First-principles data

At the r²SCAN level, Pd4RhNi4 (#139) shows a volume per atom of 13 A^3/atom.
At the r2SCAN+rVV10 level, CsTl2ZnCl5 (I4/mcm) shows a volume per atom of 29 A^3/atom.
According to r2SCAN+U, CoLaBaO4 (#19) has a volume per atom of 15 A^3/atom.
According to r²SCAN, SnNi5B (#123) has a volume per atom of 11 A^3/atom.
According to r2SCAN+U, CuLi6F8 (#139) has a volume per atom of 9 A^3/atom.
At the r²SCAN level, Mo14NbSc (#65) shows a volume per atom of 16 A^3/atom.
At the r²SCAN level, PdIn2Ga3 (P63/mmc) shows a volume per atom of 19 A^3/atom.
According to r²SCAN, AlCu2Ni6Ca3 (#166) has a volume per atom of 15 A^3/atom.